Y₆IrI₁₀ (011) surface [P1̄], terminated by I over I (out of YI), I, Y (out of YI), Y and Y, from the bulk band edges | r²SCAN+rVV10 | E_vac − E_CBM 3.89 eV
bismuth(III) selenite (Bi₂(SeO₃)₃) [P2₁/c] | r²SCAN | formation energy per atom -1.05 eV/atom [lab value: Bi2(SeO3)3 (phase not stated): formation enthalpy -1.0398 eV/atom (polycrystal, 298.15 K, solution calorimetry)]
caesium nitrate (CsNO₃) [P3₁], (101̄0)-oriented surface, terminated by O over O and O, from the bulk band edges | HSE06 | E_vac − E_VBM 7.25 eV
calcium carbodiimide (CaCN₂) [R3̄m], Ca-site vacancy, growth conditions giving the lowest defect formation energy | r²SCAN with HSE06 band edges | E_form (E_F at midgap) 3.40 eV
YB12 [Fm-3m], (110) surface, ending in half a plane of YB2 over 5 B | r²SCAN | work function 3.58 eV [lab value: YB12 (Fm-3m): work function 4.59 eV (298 K)]
HgTeS (S content 62.9%) [F4̄3m], randomly substituted solid solution | r²SCAN+rVV10 | volume 28.6 Å^3/atom
Ni₂ScSbO₆ [R3] | r²SCAN+U | d_NN(Sb–O) 1.97 Å | d_NN(Ni–O) 2.04 Å | d_NN(Sc–O) 2.05 Å
Ba₃Si₄P₆ [P2₁/m], Ge incorporated on the P sublattice, 2e position (0.1, 0.25, 0.41), grown under conditions most conducive to this defect | r²SCAN with HSE06 band edges | E_form (E_F at midgap) 0.96 eV